DFT results

crystal & space group & system & theory & remark & ionization potential (IP) [eV] & observed \\
\hline
orthorhombic CrSBr & #59 & free-standing 2D crystal, 1 ML & rev-vdW-DF2 & - & 5.97 & - \\
rhombohedral BiSbSe$_3$ & #160 & free-standing 2D crystal, 3 ML & r2SCAN+D3(BJ) & doubtful & 5.33 & - \\
theta-Al$_2$O$_3$ & #12 & (001) face, d$_{slab}$ = 22.0 Å & HSE06@PBE & - & 7.91 & - \\
α-cristobalite SiO2 & P41212 & (001) surface, 8.5 Å film & HSE06@PBE & - & 9.29 & SiO2 (amorphous): ionisation energy 9.4 eV \\